Simulation summary

Within r2SCAN+rVV10, Sr2PtBr in P2_1/m, No. 11 is found to have a reflectance trough wavelength of 420 nm and a minimum reflectance of the dip of 25 %. Within r2SCAN+rVV10, CaMgSbI in R-3m, No. 166 is found to have a shortest Mg–Sb bond length of 2.82 Å and a shortest Ca–I bond length of 3.15 Å. Within r2SCAN+rVV10, Cs2CaZn2S4 in C2/m, No. 12 is found to have a mean Bader atomic volume of cesium of 35.5 Å3, a mean Bader atomic volume of calcium of 13.2 Å3, a mean Bader atomic volume of zinc of 13.1 Å3 and a mean Bader atomic volume of sulfur of 31.0 Å3. La3Pd2Si2N3 in I4/mmm was studied in r2SCAN, where its La 5d partial density of states at the Fermi level per eV per La atom equals 0.46, its La 4f partial density of states at the Fermi level per eV per La atom equals 0.084, its Pd 4d partial density of states at the Fermi level per eV per Pd atom equals 0.43, its Si 3p partial density of states at the Fermi level per eV per Si atom equals 0.39 and its N 2p partial density of states at the Fermi level per eV per N atom equals 0.099. Ta2NiTe7 in C2/m was studied in r2SCAN+rVV10, where its N(E_F) equals 0.14 per eV per atom. Within r2SCAN, HfZrPd2Cu2Al2 in P-4m2 is found to have a σ_abs/V for a small spherical nanoparticle in water at λ = 400–700 nm of 17 μm²/μm³ and a σ_abs/V for a small spherical nanoparticle in water at λ = 700–1350 nm of 5.4 μm²/μm³. Within r2SCAN, SrIrAs in I41md is found to have a shortest Ir–As bond length of 2.41 Å and a shortest Sr–Ir bond length of 3.16 Å. Ag3ReBr2F6 in C2/m, No. 12 was studied in r2SCAN, where its effective mass of electrons along the crystallographic a axis equals 5.5 mₑ and its electron effective mass along [010] equals 16 mₑ. Within r2SCAN+U, MgNiPt2O6 in Cmmm, No. 65 is found to have a mean Bader atomic volume of magnesium of 4.9 Å3, a mean Bader atomic volume of nickel of 10.9 Å3, a mean Bader atomic volume of platinum of 12.8 Å3 and a mean Bader atomic volume of oxygen of 10.7 Å3. Within HSE06, Ba3VO5 in I4/mcm is found to have a largest absolute integrated magnetization in any V atomic sphere of 0.72 Bohr magnetons. Within r2SCAN, AuSn in Cmcm, No. 63 is found to have a CIELAB lightness L* of 91, a CIELAB a* of 2, a CIELAB b* of 8 and a C* value in CIELAB color space of 8. Within r2SCAN+rVV10, As2TeSe6 in C2/m is found to have an interband imaginary permittivity ε″ at 3 eV of 26 and an interband imaginary permittivity ε″ at 5 eV of 8.2. Within r2SCAN, Ag3SF in C2/m, No. 12 is found to have a stiffness coefficient c46 of -3.6 GPa. SrCeAg2F8 in Pmmm, No. 47 was studied in r2SCAN, where its mean atomic volume equals 15.4 Å3/atom. Sr2Ag4GeSb3 in P-4m2 was studied in r2SCAN+rVV10, where its σ_abs/V for a small spherical nanoparticle in water at λ = 400–700 nm equals 17 μm²/μm³ and its σ_abs/V for a small spherical nanoparticle in water at λ = 700–1350 nm equals 6.9 μm²/μm³. Within r2SCAN, Cu2Au5Zn5 in C2/m, No. 12 is found to have an interband imaginary permittivity ε″ at 3 eV of 8.8 and an interband imaginary permittivity ε″ at 5 eV of 4.9. Within HSE06, KEu2Si4O10F in P2_1/c, No. 14 is found to have a calculated E_g of 2.05 eV. Within r2SCAN+rVV10, the 119Sn Mössbauer resonance in BiSn4Te7 in P-3m1, No. 164 is found to have a mean IS (vs. CaSnO3 or SnO2) of 2.78 mm/s. Ba5LaPd4 in C2/m, No. 12 was studied in r2SCAN, where its ħω_p equals 2.38 eV, its RMS Fermi velocity equals 3.95 ×10⁵ m/s, its ρ_0 × λ equals 36.3 ×10⁻¹⁶ Ω m², its minimum plasma frequency equals 2.31 eV, its ω_p,max equals 2.46 eV and its product of bulk resistivity and mean free path (ρ_0λ) along the optimal axis equals 33.6 ×10⁻¹⁶ Ω m². Within r2SCAN, Li4Mg2HgGa in P-4m2 is found to have a CIELAB lightness L* of 66, a CIELAB a* of 18, a CIELAB b* of -27 and a C* value in CIELAB color space of 33. Within r2SCAN+rVV10, K2AgPbCl5 in Cmc21 is found to have a shortest Ag–Cl bond length of 2.48 Å, a shortest Pb–Cl bond length of 2.83 Å and a shortest K–Cl bond length of 3.10 Å. LiY2AgTe4 in P2/m, No. 10 was studied in r2SCAN+rVV10, where its mean energy of the filled tellurium 5p states measured from the valence band edge equals -2.25 eV. Within r2SCAN, Ca2MgBiN in P4/mmm, No. 123 is found to have a Bi 6s PDOS per atom integrated over occupied states of 1.8, a Bi 6s-band center vs. E_F (occupied states) of -10.78 eV, a Bi 6p PDOS per atom integrated over occupied states of 4.9, a Bi 6p-band center vs. E_F (occupied states) of -2.20 eV, a N 2p PDOS per atom integrated over occupied states of 4.9 and a N 2p-band center vs. E_F (occupied states) of -2.42 eV. Within r2SCAN, La2NiGa4Sn2 in I4/mmm, No. 139 is found to have an unscreened free-electron (Drude) plasma energy of 3.98 eV, a minimum unscreened ħω_p over polarizations of 3.79 eV, a lowest plasmon energy ħω_pl of 13.59 eV, a plasmonic figure of merit −ε′/ε″ at 633 nm of 0.39, a solar absorptance α_s (opaque) of 34 % and a visible light transmittance of a 10 nm film of 21 %.